Calculated properties

At the DD-RSH-CAM level, C6H10Cl4N4Pd (P-1) (at a pressure of 1.5 GPa) shows a calculated smallest direct gap of 5.954 eV.

At the DFT-LDA level, CO2 (Pnma) (remark: doubtful: the pseudopotential, basis or grid may have caused an error) shows a calculated smallest direct gap of 7.361 eV.

At the PBE0 level, Ge4H8N2S2 (C2/c) shows a calculated smallest direct gap of 4.647 eV.

At the r2SCAN+D3(BJ) level, SbS2 (C2/m) ((001) plane strained biaxially by -3%) shows a calculated smallest direct gap of 1.761 eV.

At the optB88-vdW level, C4H12F4O2Se2Sn2 (P-1) (+2.4% uniaxial strain along [100]) shows a calculated smallest direct gap of 3.981 eV.

At the PBEsol+D3(BJ) level, Ga7AlSe5S3 (P3m1) (at a pressure of 2 GPa) shows a calculated smallest direct gap of 1.206 eV.

According to B3LYP, Zr2PtS4Se2 (Cm) has a calculated smallest direct gap of 2.022 eV.

At the HSE06+D3(BJ) level, C48H20Cl4 (P-1) shows a calculated smallest direct gap of 2.770 eV.